Simulation summary

DFT (r2SCAN) predicts that Cu3VSe4 [P-43m] has a rms displacement along one axis at 0 K (Cu) of 0.049 Å, a rms displacement along one axis at 0 K (V) of 0.039 Å and a rms displacement along one axis at 0 K (Se) of 0.042 Å.
DFT (r2SCAN) predicts that Ca$_{2}$N$_{2}$F [C2/c, #15] (for T = 600 K) (remark: metallic, and in good metals electrons carry most of the heat; the lattice part leaves out scattering by electrons, so may be too high) has a lattice thermal conductivity (a) of 3.1 W/(m K), a lattice thermal conductivity (b) of 3.6 W/(m K) and a lattice thermal conductivity (c) of 4.5 W/(m K).
DFT (r2SCAN) gives BeZn$_{3}$S$_{4}$ [R3m, #160] (for T = 300 K) a frequency below which heat is carried (50%) of 55 cm-1 and a frequency below which heat is carried (90%) of 126 cm-1.
DFT (r2SCAN) predicts that InSbP$_{4}$O$_{14}$ [Pna2$_{1}$, #33] has a strongest infrared line of 1047 cm-1, a strongest infrared line's intensity of 1467 km/mol, a total infrared intensity of 16301 km/mol and a highest polar longitudinal frequency of 1301 cm-1.
DFT (r2SCAN) predicts that BaIr2B2 [I4/mmm] has a phonon-limited resistivity at 300 K of 28 μΩ cm.
DFT (r2SCAN) gives CdPb$_{2}$TeO$_{6}$ [C2/c, #15] a vibrational free energy (50 K) of 52 meV/atom, a vibrational free energy (100 K) of 49 meV/atom, a vibrational free energy (200 K) of 33 meV/atom, a vibrational free energy (298 K) of 9 meV/atom, a vibrational free energy (600 K) of -103 meV/atom and a vibrational free energy (1000 K) of -309 meV/atom.
DFT (r2SCAN) predicts that CdAg$_{2}$GeS$_{4}$ [Pna2$_{1}$, #33] (for T = 300 K) has a cubic forces at classical thermal displacements percent of harmonic of 23, a four phonon percent of heat carrying phonons scattering of 26 and a tunnelling percent of conductivity of 33.
r2SCAN+U gives farringtonite-type cobalt(II) phosphate (for T = 300 K) a lattice thermal conductivity within one 100 nm grain (a) of 3.7 W/(m K), a lattice thermal conductivity within one 100 nm grain (b) of 2.3 W/(m K) and a lattice thermal conductivity within one 100 nm grain (c) of 3.4 W/(m K).
r2SCAN+U gives BiFePtO6 [P-31c] a net magnetic moment of 0.0 μB/atom.
DFT (r2SCAN) gives WTbB$_{4}$ [Pbam, #55] a highest phonon frequency of 877 cm-1, a mean phonon frequency of 464 cm-1, a Debye temperature of the mean phonon frequency of 890 K, a widest phonon gap of 104 cm-1, a zero point energy of 86.2 meV/atom and an isochoric specific heat at 298 K of 0.255 J/(g K).
DFT (r2SCAN) predicts that Heusler SnTiPd$_{2}$ [Fm$\bar{3}$m, #225] (remark: has imaginary modes) has a most imaginary phonon frequency of -37 cm-1 and a highest phonon frequency of 214 cm-1.
DFT (r2SCAN) predicts that SnMnPd$_{2}$ [Fm$\bar{3}$m, #225] has a rms displacement along one axis at 0 K (Pd) of 0.044 Å, a rms displacement along one axis at 0 K (Mn) of 0.046 Å and a rms displacement along one axis at 0 K (Sn) of 0.038 Å.